First-principles data

Ta₂Ni₉Zn [P4/mmm, tetragonal]
functional: r2SCAN meta-GGA
Zn quadrupolar coupling magnitude: 1.17 MHz
highest-frequency Zn NQR line: 0.352 MHz

YbCuSb [P6₃/mmc, hexagonal]
functional: r2SCAN meta-GGA
Sb quadrupolar coupling magnitude: 96.4 MHz
highest-frequency Sb NQR line: 28.9 MHz

SrMnFeAs₂ [I4̄m2, tetragonal]
functional: r2SCAN meta-GGA
As quadrupolar coupling magnitude: 38.6 MHz
highest-frequency As NQR line: 21.4 MHz

Sr₂Cu₄GaGe₃ [P4̄m2, tetragonal]
functional: r2SCAN meta-GGA
Ga quadrupolar coupling magnitude: 25.8 MHz
highest-frequency Ga NQR line: 12.9 MHz